Calculated properties

[DFT-r2SCAN] Ga2Pt3ZnZr3 [Amm2, orthorhombic] (remark: doubtful: the cell and its end members may not have kept one structure): energy of mixing ΔE_mix (reference states: ZrPtGa and ZrPtZn, both in space group P-62m) = -6.404 meV atom⁻¹